Relaxed structures from a DFT study of these cases:
- an O vacancy with added S near the interface of nitrided SiO2 on the polar faces of 4H-SiC
- an O vacancy near the interface of nitrided SiO2 on the polar faces of 4H-SiC

They can include metastable forms and reference structures, such as a clean host or a free molecule. Learned potentials proposed many of the starting structures, and made any amorphous part.

A periodic cell (C83H3N13O61SSi122, charge +1, net moment 1 μB), relaxed in r2SCAN:
283
Lattice="11.0972 0 0 -0.4268 11.089 0 -0.4669 -0.38 26.8402" pbc="T T T"
C 7.992 0.712 0.54
C 2.033 2.066 0.709
C 6.347 6.522 0.743
C 3.292 7.292 0.678
C 0.217 7.953 0.666
C 10.137 2.945 0.788
N 5.012 1.388 0.917
C 1.225 5.065 0.859
N 8.382 8.796 0.877
N 5.412 9.578 0.857
N 2.457 10.261 0.936
N 10.55 10.98 0.89
N 7.102 3.617 0.963
N 4.2 4.293 0.967
N 9.258 5.832 0.996
Si 7.111 10.02 1.239
Si 1.583 0.335 1.349
Si 9.735 1.145 1.296
Si 6.688 1.912 1.338
Si 3.763 2.597 1.349
Si 5.035 7.865 1.263
Si 2.002 8.563 1.314
Si 10.054 9.299 1.276
Si 4.146 10.77 1.347
Si 0.771 3.339 1.413
Si 8.785 4.144 1.414
Si 5.849 4.785 1.424
Si 2.952 5.522 1.416
Si 8.057 7.086 1.387
Si -0.15 6.257 1.45
C 1.585 0.39 3.242
C 9.691 1.145 3.205
C 6.716 1.87 3.234
C 4.999 7.785 3.184
C 2 8.508 3.215
C 10.133 9.25 3.197
C 7.135 10.041 3.174
C 4.149 10.747 3.24
C 3.719 2.604 3.25
C 0.752 3.346 3.284
C 8.838 4.1 3.287
C 5.862 4.84 3.293
C 2.889 5.576 3.287
C -0.113 6.3 3.305
C 7.986 7.069 3.266
Si 6.705 8.312 3.844
Si 3.716 9.021 3.849
Si 8.843 10.501 3.831
Si 6.282 0.155 3.865
Si 3.293 0.884 3.88
Si 0.305 1.619 3.873
Si 8.413 2.367 3.876
Si 5.432 3.103 3.887
Si 2.459 3.842 3.901
Si 10.553 4.574 3.908
Si 7.563 5.342 3.906
Si 4.589 6.077 3.892
Si 1.597 6.8 3.894
Si 9.696 7.552 3.89
Si 0.727 9.753 3.86
C 8.842 10.496 5.742
C 6.282 0.155 5.77
C 3.296 0.89 5.777
C 0.306 1.623 5.768
C 8.418 2.367 5.772
C 5.438 3.11 5.779
C 2.454 3.85 5.788
C 10.555 4.585 5.79
C 7.564 5.341 5.791
C 4.587 6.08 5.782
C 1.594 6.808 5.786
C 9.694 7.554 5.78
C 6.7 8.3 5.757
C 3.717 9.021 5.761
C 0.734 9.752 5.761
Si 1.588 0.386 6.386
Si 9.697 1.125 6.381
Si 6.714 1.876 6.404
Si 3.735 2.616 6.401
Si 0.744 3.351 6.396
Si 8.841 4.1 6.394
Si 5.86 4.84 6.408
Si 2.884 5.579 6.402
Si -0.119 6.32 6.396
Si 7.985 7.066 6.403
Si 5.002 7.8 6.404
Si 2.015 8.529 6.409
Si 10.125 9.274 6.398
Si 7.135 10.015 6.392
Si 4.149 10.745 6.4
C 1.587 0.387 8.27
C 9.693 1.127 8.263
C 6.711 1.886 8.296
C 3.738 2.626 8.282
C 0.74 3.36 8.279
C 8.832 4.113 8.269
C 5.852 4.845 8.299
C 2.882 5.586 8.284
C -0.128 6.333 8.274
C 7.984 7.07 8.297
C 4.996 7.801 8.298
C 2.01 8.535 8.309
C 10.124 9.284 8.294
C 7.13 10.019 8.29
C 4.143 10.751 8.3
Si -0.112 -0.082 8.929
Si 7.992 0.652 8.927
Si 5.006 1.388 8.935
Si 2.041 2.1 8.881
Si 10.1 2.859 8.859
Si 7.137 3.615 8.928
Si 4.151 4.35 8.941
Si 1.171 5.118 8.882
Si 9.275 5.831 8.919
Si 6.278 6.569 8.935
Si 3.294 7.302 8.949
Si 0.298 8.045 8.943
Si 8.418 8.795 8.929
Si 5.425 9.516 8.937
Si 2.436 10.257 8.947
C 2.048 2.095 10.742
C 10.087 2.865 10.709
C 1.167 5.137 10.743
C -0.109 -0.066 10.836
C 7.99 0.664 10.826
C 5 1.396 10.832
C 7.141 3.629 10.822
C 4.149 4.357 10.848
C 9.276 5.839 10.816
C 6.276 6.575 10.831
C 0.282 8.049 10.85
C 8.417 8.812 10.82
C 5.414 9.512 10.836
C 3.281 7.3 10.855
C 2.424 10.259 10.858
Si 0.732 3.366 11.149
Si 9.706 1.178 11.446
Si 6.707 1.909 11.45
Si 8.869 4.108 11.425
Si 7.991 7.084 11.43
Si 7.117 10.03 11.448
Si 1.588 0.426 11.506
Si 3.705 2.631 11.462
Si 5.864 4.854 11.479
Si 2.844 5.572 11.49
Si -0.121 6.312 11.486
Si 4.984 7.782 11.495
Si 1.984 8.528 11.489
Si 10.118 9.312 11.476
Si 4.139 10.756 11.462
C 0.74 3.356 12.872
C 6.695 1.922 13.327
C 8.912 4.108 13.325
C 7.999 7.099 13.289
C 7.106 10.04 13.326
C 4.138 10.743 13.346
C 9.723 1.203 13.355
C 3.69 2.64 13.364
C 5.904 4.862 13.392
C 2.827 5.536 13.422
C -0.124 6.29 13.437
C 4.967 7.753 13.416
C 1.968 8.519 13.371
C 10.113 9.345 13.381
C 1.59 0.447 13.49
Si 6.257 0.192 13.943
Si 0.361 1.876 13.914
Si 8.421 2.429 13.941
Si 2.218 3.772 13.893
Si -0.366 4.425 13.897
Si 7.661 5.377 13.915
Si 3.682 9.016 13.939
Si 8.795 10.576 13.944
Si 3.33 0.917 14.006
Si 5.416 3.161 14
Si 9.674 7.62 13.964
Si 6.697 8.298 13.969
Si 4.549 5.992 14.066
Si 1.568 6.769 14.089
Si 0.716 9.775 14.082
C 0.75 3.345 15.194
H 6.712 8.297 15.449
O 7.931 5.525 15.525
O 3.624 0.985 15.629
O 3.481 8.971 15.56
O 8.524 10.683 15.575
N 6.28 0.416 15.678
O 4.535 5.695 15.701
N 9.495 7.821 15.673
N 5.337 3.122 15.75
N 0.733 9.46 15.828
N 1.63 6.826 15.863
S 8.593 2.56 16.068
Si 7.878 0.596 16.316
Si 5.042 1.48 16.296
H 0.729 3.322 16.283
Si 2.132 8.467 16.315
Si 8.968 6.37 16.439
Si 4.991 4.508 16.746
O 10.339 5.483 16.681
Si -0.629 8.812 16.714
Si 0.6 6.277 17.173
O 6.116 5.184 17.706
O 0.027 7.707 17.721
O 8.2 6.805 17.763
O 2.595 8.444 17.84
O 7.756 0.388 17.866
O 4.902 1.518 17.91
O 3.909 3.931 17.851
O 9.754 9.711 17.854
O 1.145 5.651 18.586
Si 6.874 6.331 18.553
Si 3.996 2.583 18.771
O 5.952 7.641 18.8
O 0.287 0.638 18.872
O 2.52 1.975 19
Si 10.02 10.453 19.266
Si 7.592 0.239 19.444
Si 2.446 8.831 19.393
O 2.097 10.411 19.419
Si 1.73 0.726 19.614
O 5.973 10.255 19.655
O 7.454 5.729 19.925
Si 5.485 8.723 19.913
O 8.607 10.801 19.91
Si 0.673 6.343 20.021
O 7.437 1.697 20.123
O 10.138 6.17 20.118
O 1.387 7.813 20.085
O 3.889 8.665 20.082
O 4.646 2.79 20.225
O -0.337 9.769 20.575
Si 8.809 5.477 20.77
O 8.948 3.853 20.912
O 1.414 0.843 21.215
Si 7.933 2.66 21.349
O 6.139 8.273 21.317
O 1.207 5.621 21.376
Si 5.139 2.587 21.748
O 6.566 3.341 21.912
Si 0.218 10.634 21.855
O 5.44 1.041 22.161
O 8.56 6.147 22.214
O 7.564 10.333 22.193
O 8.646 1.756 22.491
Si 6.571 9.132 22.605
O 10.512 -0.04 22.794
O 3.998 3.1 22.755
O 1.277 9.872 22.817
Si 8.956 0.25 23.005
Si 1.307 5.765 22.979
O 5.296 9.792 23.336
O 2.355 6.911 23.429
O 1.842 4.36 23.544
Si 7.732 6.575 23.513
Si 5.275 0.233 23.555
O 7.336 8.131 23.573
O 6.402 5.661 23.663
O -0.086 6.117 23.713
O 3.712 0.229 23.885
Si 3.192 3.643 24.034
Si 2.046 10.34 24.171
O 8.603 -0.021 24.581
O 4.598 7.293 24.684
O 6.132 0.892 24.786
O 4.201 4.657 24.79
Si 5.301 5.835 24.821
O 8.646 6.459 24.821
Si 3.002 7.509 24.774
O 2.594 9.043 24.943
O 1.511 0.105 25.143
O 2.651 2.518 25.064
Si 10.152 6.029 25.08
O -0.052 2.123 25.197
O 8.284 2.363 25.333
Si 7.6 0.868 25.503
O 10.038 4.449 25.461
Si 1.429 1.635 25.671
Si 9.75 2.896 25.805
O 2.534 6.687 26.11
O -0.276 7.145 26.101
O 6.138 5.855 26.201
H 0.808 4.688 26.609

A periodic cell (C83H3N13O61SSi122, charge +2), relaxed in r2SCAN:
283
Lattice="11.0972 0 0 -0.4268 11.089 0 -0.4669 -0.38 26.8402" pbc="T T T"
C 7.99 0.714 0.536
C 2.031 2.068 0.705
C 6.342 6.521 0.735
C 3.287 7.286 0.663
C 0.221 7.948 0.654
C 10.136 2.946 0.783
N 5.011 1.389 0.914
C 1.223 5.063 0.855
N 8.383 8.798 0.876
N 5.412 9.581 0.855
N 2.458 10.265 0.934
N 10.55 10.982 0.888
N 7.1 3.619 0.96
N 4.197 4.292 0.965
N 9.255 5.834 0.994
Si 7.111 10.025 1.23
Si 1.582 0.34 1.342
Si 9.732 1.148 1.288
Si 6.687 1.913 1.331
Si 3.76 2.596 1.342
Si 5.035 7.873 1.258
Si 2.002 8.574 1.31
Si 10.053 9.305 1.27
Si 4.147 10.775 1.342
Si 0.769 3.337 1.407
Si 8.783 4.143 1.407
Si 5.845 4.783 1.419
Si 2.949 5.516 1.412
Si -0.151 6.253 1.445
Si 8.058 7.089 1.382
C 1.585 0.391 3.239
C 9.691 1.145 3.2
C 6.716 1.87 3.23
C 3.718 2.604 3.247
C 4.997 7.784 3.177
C 2.001 8.507 3.208
C 10.135 9.248 3.192
C 7.135 10.041 3.17
C 4.149 10.748 3.237
C 0.751 3.346 3.28
C 8.837 4.1 3.283
C 5.86 4.84 3.289
C 2.887 5.575 3.283
C -0.114 6.3 3.301
C 7.983 7.069 3.264
Si 6.704 8.315 3.841
Si 3.716 9.026 3.848
Si 8.84 10.504 3.826
Si 6.282 0.157 3.862
Si 3.291 0.886 3.877
Si 0.303 1.62 3.869
Si 8.411 2.368 3.872
Si 5.429 3.103 3.883
Si 2.457 3.841 3.898
Si 10.551 4.573 3.904
Si 7.561 5.341 3.902
Si 4.587 6.076 3.888
Si 1.595 6.799 3.89
Si 9.695 7.552 3.887
Si 0.725 9.758 3.857
C 8.842 10.494 5.737
C 6.282 0.154 5.767
C 3.296 0.889 5.776
C 0.306 1.622 5.764
C 8.418 2.366 5.769
C 5.438 3.109 5.776
C 2.454 3.849 5.785
C 10.555 4.584 5.787
C 7.563 5.339 5.787
C 4.586 6.079 5.779
C 1.594 6.807 5.783
C 9.693 7.552 5.777
C 6.699 8.299 5.754
C 3.717 9.02 5.758
C 0.734 9.75 5.758
Si 1.589 0.385 6.385
Si 9.697 1.124 6.378
Si 6.715 1.874 6.402
Si 3.736 2.614 6.399
Si 0.745 3.349 6.393
Si 8.842 4.098 6.391
Si 5.86 4.838 6.406
Si 2.885 5.577 6.4
Si -0.119 6.317 6.394
Si 7.985 7.063 6.401
Si 5.002 7.797 6.402
Si 2.016 8.526 6.409
Si 10.124 9.271 6.396
Si 7.135 10.012 6.39
Si 4.15 10.744 6.399
C 1.586 0.386 8.268
C 9.692 1.126 8.26
C 6.71 1.885 8.294
C 3.737 2.625 8.281
C 0.739 3.359 8.277
C 8.831 4.112 8.267
C 5.851 4.844 8.297
C 2.882 5.585 8.282
C -0.129 6.332 8.272
C 7.983 7.069 8.294
C 4.995 7.8 8.296
C 2.01 8.534 8.308
C 10.123 9.283 8.292
C 7.13 10.018 8.287
C 4.143 10.75 8.299
Si -0.113 -0.085 8.929
Si 7.992 0.65 8.927
Si 5.006 1.386 8.935
Si 2.042 2.098 8.882
Si 10.1 2.857 8.858
Si 7.137 3.614 8.927
Si 4.152 4.348 8.941
Si 1.172 5.116 8.882
Si 9.275 5.829 8.919
Si 6.278 6.566 8.935
Si 0.298 8.043 8.944
Si 8.418 8.793 8.929
Si 5.425 9.513 8.938
Si 2.436 10.255 8.949
Si 3.294 7.299 8.95
C 2.048 2.093 10.742
C 10.086 2.864 10.708
C 1.166 5.138 10.742
C -0.11 -0.066 10.836
C 7.989 0.663 10.825
C 4.998 1.395 10.831
C 7.141 3.629 10.821
C 4.148 4.357 10.847
C 9.275 5.838 10.814
C 6.275 6.574 10.83
C 0.281 8.048 10.849
C 8.416 8.812 10.819
C 5.413 9.511 10.835
C 3.28 7.299 10.855
C 2.423 10.258 10.857
Si 0.729 3.368 11.15
Si 9.703 1.179 11.448
Si 8.866 4.108 11.427
Si 7.989 7.084 11.432
Si 1.585 0.426 11.511
Si 6.704 1.911 11.452
Si 3.704 2.632 11.466
Si 5.861 4.854 11.482
Si 2.842 5.572 11.493
Si -0.123 6.312 11.49
Si 4.982 7.781 11.498
Si 1.981 8.528 11.492
Si 10.116 9.313 11.479
Si 7.115 10.031 11.451
Si 4.137 10.757 11.465
C 0.743 3.353 12.873
C 6.694 1.919 13.327
C 8.914 4.106 13.323
C 7.999 7.098 13.289
C 7.106 10.039 13.327
C 4.137 10.742 13.347
C 9.724 1.201 13.356
C 3.69 2.64 13.364
C 5.906 4.861 13.392
C 2.827 5.535 13.423
C -0.123 6.287 13.437
C 4.967 7.751 13.416
C 1.968 8.517 13.37
C 10.113 9.344 13.38
C 1.589 0.445 13.49
Si 6.255 0.192 13.949
Si 0.359 1.876 13.918
Si 8.418 2.431 13.945
Si 2.216 3.773 13.898
Si -0.366 4.425 13.903
Si 7.661 5.377 13.919
Si 3.679 9.016 13.943
Si 8.793 10.575 13.949
Si 3.329 0.918 14.012
Si 5.416 3.162 14.008
Si 9.673 7.621 13.97
Si 6.696 8.298 13.975
Si 4.547 5.992 14.072
Si 1.567 6.77 14.096
Si 0.714 9.774 14.089
C 0.748 3.344 15.197
O 7.935 5.522 15.525
H 6.711 8.297 15.454
O 3.623 0.987 15.63
O 3.479 8.973 15.561
O 8.523 10.687 15.578
N 6.278 0.416 15.681
O 4.533 5.69 15.702
N 9.493 7.821 15.674
N 5.342 3.121 15.754
N 0.732 9.458 15.828
N 1.633 6.827 15.864
S 8.59 2.561 16.068
Si 7.873 0.591 16.325
Si 5.04 1.48 16.305
H 0.726 3.321 16.286
Si 2.132 8.469 16.323
Si 8.971 6.368 16.444
O 10.344 5.482 16.673
Si -0.63 8.812 16.719
Si 4.993 4.509 16.756
Si 0.602 6.275 17.177
O 6.119 5.187 17.707
O 0.027 7.705 17.719
O 8.204 6.801 17.766
O 2.594 8.45 17.844
O 7.754 0.402 17.875
O 4.901 1.518 17.915
O 3.908 3.928 17.852
O 9.751 9.71 17.854
O 1.148 5.648 18.585
Si 6.878 6.332 18.56
Si 3.996 2.584 18.779
O 5.959 7.645 18.8
O 0.292 0.63 18.873
O 2.521 1.975 19.012
Si 10.022 10.449 19.269
Si 2.45 8.831 19.401
O 2.105 10.411 19.433
Si 7.593 0.239 19.455
Si 1.731 0.724 19.623
O 5.972 10.257 19.658
O 7.457 5.728 19.929
Si 5.489 8.723 19.916
O 8.607 10.793 19.911
Si 0.677 6.34 20.023
O 7.445 1.698 20.134
O 10.143 6.169 20.119
O 1.39 7.81 20.086
O 3.894 8.658 20.086
O 4.654 2.8 20.227
O -0.335 9.762 20.575
Si 8.814 5.48 20.775
O 8.953 3.857 20.924
O 1.407 0.84 21.221
O 6.145 8.273 21.319
Si 7.94 2.662 21.36
O 1.214 5.614 21.375
Si 5.144 2.589 21.75
O 6.571 3.339 21.925
Si 0.216 10.626 21.856
O 5.433 1.04 22.159
O 8.567 6.16 22.215
O 7.553 10.346 22.197
O 8.659 1.759 22.5
Si 6.568 9.137 22.606
O 10.511 -0.057 22.799
O 4.002 3.104 22.758
O 1.279 9.867 22.819
Si 8.959 0.25 23.006
Si 1.315 5.763 22.974
O 5.286 9.789 23.335
O 2.364 6.91 23.425
Si 7.736 6.588 23.512
Si 5.27 0.232 23.552
O 1.846 4.363 23.553
O 7.335 8.141 23.58
O 6.409 5.669 23.665
O -0.077 6.122 23.711
O 3.71 0.229 23.893
Si 3.197 3.644 24.035
Si 2.043 10.339 24.171
O 8.608 -0.019 24.585
O 4.599 7.294 24.703
O 6.131 0.891 24.783
O 4.206 4.659 24.796
Si 5.305 5.836 24.817
O 8.652 6.473 24.822
Si 3.005 7.514 24.766
O 2.587 9.042 24.951
O 1.507 0.105 25.146
O 2.655 2.52 25.07
Si 10.155 6.03 25.069
O -0.051 2.129 25.193
O 8.279 2.369 25.333
Si 7.598 0.872 25.493
O 10.037 4.455 25.462
Si 1.429 1.637 25.663
Si 9.749 2.9 25.796
O 2.532 6.686 26.109
O -0.267 7.152 26.098
O 6.144 5.858 26.202
H 0.806 4.684 26.605

A periodic cell (C83H3N13O61SSi122, charge +3, net moment 1 μB), relaxed in r2SCAN:
283
Lattice="11.0972 0 0 -0.4268 11.089 0 -0.4669 -0.38 26.8402" pbc="T T T"
C 7.988 0.713 0.538
C 3.276 7.265 0.643
C 0.233 7.929 0.641
C 2.028 2.065 0.707
C 6.328 6.516 0.732
C 10.131 2.945 0.785
N 5.009 1.388 0.917
C 1.217 5.054 0.855
N 8.388 8.796 0.881
N 5.409 9.583 0.858
N 2.459 10.268 0.936
N 10.549 10.98 0.893
N 7.095 3.618 0.961
N 4.192 4.285 0.966
N 9.248 5.834 0.996
Si 7.112 10.03 1.232
Si 1.58 0.345 1.347
Si 9.726 1.15 1.291
Si 6.685 1.911 1.335
Si 3.756 2.591 1.347
Si 5.037 7.888 1.272
Si 2.005 8.595 1.322
Si 10.053 9.312 1.277
Si 4.148 10.781 1.349
Si 0.763 3.33 1.412
Si 8.778 4.139 1.411
Si 5.838 4.775 1.425
Si 2.942 5.497 1.418
Si 8.058 7.091 1.391
Si -0.156 6.239 1.45
C 1.584 0.388 3.242
C 9.69 1.142 3.202
C 6.714 1.868 3.232
C 4.991 7.782 3.178
C 2.004 8.502 3.206
C 10.136 9.243 3.195
C 7.133 10.038 3.171
C 4.148 10.747 3.241
C 3.716 2.6 3.25
C 0.748 3.342 3.284
C 8.834 4.097 3.285
C 5.857 4.837 3.292
C 2.884 5.571 3.284
C -0.117 6.296 3.302
C 7.977 7.066 3.266
Si 6.704 8.314 3.847
Si 8.839 10.503 3.829
Si 6.28 0.156 3.867
Si 3.29 0.884 3.883
Si 0.301 1.618 3.874
Si 8.408 2.366 3.876
Si 5.427 3.099 3.888
Si 2.455 3.836 3.902
Si 10.548 4.568 3.908
Si 7.558 5.335 3.907
Si 4.584 6.071 3.892
Si 1.593 6.792 3.892
Si 9.693 7.546 3.891
Si 3.717 9.028 3.857
Si 0.725 9.758 3.861
C 8.841 10.49 5.74
C 6.28 0.151 5.771
C 3.294 0.886 5.78
C 0.305 1.618 5.769
C 8.416 2.363 5.772
C 5.436 3.106 5.779
C 2.452 3.846 5.788
C 10.553 4.581 5.79
C 7.561 5.336 5.79
C 4.583 6.077 5.78
C 1.592 6.804 5.784
C 9.69 7.549 5.779
C 6.696 8.295 5.756
C 3.714 9.018 5.762
C 0.732 9.746 5.761
Si 1.588 0.383 6.389
Si 9.695 1.122 6.38
Si 6.712 1.871 6.404
Si 3.734 2.612 6.402
Si 0.743 3.347 6.396
Si 8.84 4.095 6.394
Si 5.857 4.835 6.409
Si 2.882 5.575 6.403
Si -0.121 6.314 6.397
Si 7.982 7.06 6.404
Si 4.999 7.794 6.407
Si 2.014 8.522 6.412
Si 10.122 9.268 6.399
Si 7.132 10.01 6.393
Si 4.148 10.742 6.404
C 1.585 0.382 8.274
C 9.691 1.122 8.265
C 6.707 1.881 8.298
C 3.735 2.622 8.284
C 0.738 3.355 8.281
C 8.829 4.109 8.271
C 5.849 4.841 8.3
C 2.879 5.581 8.285
C -0.131 6.329 8.274
C 7.98 7.066 8.296
C 4.993 7.796 8.3
C 2.008 8.53 8.312
C 10.121 9.28 8.295
C 7.128 10.014 8.291
C 4.141 10.746 8.304
Si -0.115 -0.088 8.931
Si 7.99 0.646 8.926
Si 5.002 1.383 8.935
Si 2.04 2.096 8.884
Si 10.1 2.855 8.858
Si 7.134 3.61 8.927
Si 4.149 4.345 8.941
Si 1.169 5.114 8.884
Si 9.272 5.827 8.919
Si 6.276 6.564 8.937
Si 0.296 8.039 8.946
Si 8.416 8.79 8.931
Si 5.423 9.51 8.942
Si 3.292 7.296 8.953
Si 2.434 10.251 8.952
C 2.046 2.09 10.75
C 10.084 2.861 10.713
C 1.163 5.132 10.746
C -0.113 -0.069 10.842
C 7.987 0.657 10.827
C 4.992 1.39 10.835
C 7.137 3.622 10.821
C 9.272 5.837 10.815
C 6.274 6.57 10.833
C 8.415 8.807 10.822
C 5.411 9.506 10.842
C 4.146 4.354 10.851
C 3.278 7.295 10.859
C 0.279 8.044 10.853
C 2.42 10.253 10.861
Si 0.732 3.364 11.152
Si 9.702 1.174 11.442
Si 6.699 1.9 11.438
Si 8.864 4.108 11.418
Si 7.987 7.081 11.432
Si 1.586 0.42 11.512
Si 3.704 2.631 11.465
Si 5.861 4.851 11.479
Si 2.839 5.569 11.492
Si -0.126 6.308 11.49
Si 4.98 7.776 11.501
Si 1.979 8.522 11.495
Si 10.115 9.307 11.48
Si 7.115 10.022 11.451
Si 4.133 10.749 11.466
C 0.725 3.348 12.878
C 6.682 1.903 13.319
C 8.904 4.107 13.317
C 7.996 7.095 13.292
C 7.106 10.031 13.334
C 9.717 1.199 13.365
C 3.681 2.64 13.383
C 5.903 4.856 13.392
C 2.819 5.529 13.427
C -0.13 6.285 13.442
C 4.963 7.743 13.423
C 1.964 8.512 13.374
C 10.11 9.342 13.385
C 4.13 10.737 13.352
C 1.586 0.442 13.498
Si 6.251 0.171 13.94
Si 0.36 1.865 13.919
Si 8.402 2.428 13.89
Si 2.208 3.773 13.897
Si -0.377 4.426 13.902
Si 7.658 5.378 13.916
Si 3.675 9.006 13.947
Si 8.793 10.567 13.947
Si 3.327 0.91 14.017
Si 5.428 3.156 13.995
Si 9.67 7.617 13.972
Si 6.692 8.287 13.977
Si 4.544 5.982 14.069
Si 1.562 6.766 14.099
Si 0.714 9.766 14.094
C 0.717 3.327 15.204
O 7.938 5.505 15.527
H 6.71 8.289 15.457
O 3.627 1.005 15.638
O 3.476 8.973 15.566
O 8.543 10.71 15.585
N 6.274 0.38 15.682
O 4.532 5.654 15.7
N 9.487 7.817 15.677
N 5.417 3.098 15.762
N 0.729 9.451 15.834
N 1.632 6.821 15.867
S 8.487 2.581 16.051
Si 7.85 0.54 16.336
Si 5.049 1.447 16.318
H 0.715 3.305 16.293
Si 2.131 8.462 16.328
Si 8.972 6.361 16.445
O 10.344 5.473 16.671
Si -0.631 8.802 16.725
Si 5.01 4.505 16.768
Si 0.603 6.267 17.18
O 6.129 5.175 17.721
O 0.024 7.695 17.724
O 3.916 3.892 17.826
O 8.207 6.789 17.769
O 2.595 8.437 17.848
O 7.763 0.434 17.889
O 4.918 1.497 17.923
O 9.74 9.7 17.855
O 1.149 5.637 18.586
Si 6.885 6.331 18.572
Si 4.002 2.563 18.783
O 5.96 7.639 18.798
O 0.295 0.616 18.866
O 2.529 1.957 19.007
Si 10.024 10.438 19.27
Si 2.453 8.819 19.405
O 2.107 10.399 19.435
Si 7.596 0.239 19.473
Si 1.732 0.709 19.622
O 5.977 10.251 19.644
O 7.459 5.732 19.944
Si 5.492 8.719 19.915
O 8.612 10.792 19.914
Si 0.68 6.33 20.025
O 10.146 6.164 20.124
O 1.395 7.798 20.092
O 3.898 8.651 20.088
O 7.444 1.696 20.15
O 4.659 2.799 20.226
O -0.334 9.75 20.575
Si 8.819 5.48 20.786
O 8.952 3.857 20.934
O 1.404 0.831 21.219
O 6.154 8.274 21.316
Si 7.941 2.663 21.374
O 1.218 5.599 21.375
Si 5.143 2.586 21.754
O 6.569 3.336 21.936
Si 0.214 10.617 21.856
O 5.424 1.035 22.159
O 8.578 6.161 22.228
O 7.542 10.358 22.197
O 8.665 1.762 22.512
Si 6.566 9.141 22.604
O 10.508 -0.069 22.798
O 4 3.104 22.758
O 1.277 9.861 22.822
Si 8.959 0.25 23.011
Si 1.319 5.754 22.971
O 5.278 9.782 23.333
O 2.368 6.905 23.421
Si 7.745 6.6 23.518
Si 5.265 0.226 23.552
O 1.847 4.361 23.566
O 7.337 8.15 23.581
O 6.421 5.675 23.677
O -0.068 6.123 23.714
O 3.707 0.221 23.903
Si 3.199 3.638 24.04
Si 2.035 10.339 24.174
O 8.61 -0.022 24.59
O 4.595 7.29 24.717
O 6.129 0.884 24.782
O 4.21 4.657 24.8
Si 5.308 5.832 24.817
O 8.663 6.498 24.833
Si 3.005 7.52 24.753
O 2.571 9.037 24.961
O 1.5 0.103 25.15
O 2.659 2.516 25.076
Si 10.159 6.025 25.063
O -0.051 2.134 25.196
O 8.275 2.368 25.335
Si 7.596 0.87 25.492
O 10.029 4.457 25.465
Si 1.427 1.637 25.664
Si 9.744 2.897 25.796
O 2.537 6.68 26.114
O -0.248 7.16 26.099
O 6.139 5.867 26.21
H 0.801 4.668 26.605
